{"compound": "HfZrFe7", "space_group": "C2/m, no. 12", "system": "superlattice with 2/2 periodicity", "method": "r2SCAN", "remark": "doubtful: it includes the strain energy of another functional's geometry", "ΔEf [eV atom⁻¹]": -0.11}
{"compound": "Ag2ZnCdInGa", "space_group": "Pm", "system": "2 + 2 superlattice", "method": "r2SCAN", "remark": "doubtful: the cells may differ in a second way, such as a distortion that only some of them made, so their differences needn't come from the stated change", "ΔEf [eV atom⁻¹]": 0.04}
{"compound": "Mg2CoRhGa3", "space_group": "Cm, no. 8", "system": "superlattice with 1/1 periodicity", "method": "MS-PBEl", "remark": "doubtful: it includes the strain energy of another functional's geometry", "ΔEf [eV atom⁻¹]": -0.39}
{"compound": "TaTiCo2Pt2Al2", "space_group": "Pmm2, no. 25", "system": "superlattice with 1/1 periodicity", "method": "WC", "remark": "doubtful: it includes the strain energy of another functional's geometry", "ΔEf [eV atom⁻¹]": -0.56}
{"compound": "Ti2Mo2GeSi", "space_group": "P4mm, no. 99", "method": "SevenNet-l3i5 (machine-learned potential)", "ΔEf [eV atom⁻¹]": -0.38}
{"compound": "FeCo3Ga2", "space_group": "Cmmm, no. 65", "method": "PBEsol", "ΔEf [eV atom⁻¹]": -0.23}
{"compound": "VPdPt", "space_group": "Pmmm", "system": "1 + 1 superlattice", "method": "r2SCAN", "ΔEf [eV atom⁻¹]": -0.46}
{"compound": "TiNbMoCu", "space_group": "Pmmm, no. 47", "system": "superlattice with 2/2 periodicity", "method": "PBEsol", "ΔEf [eV atom⁻¹]": -0.07}